First-principles data

Heusler InZrCu₂(100) surface, terminated by ZrIn over 2 Cu | r²SCAN | work function 3.96 eV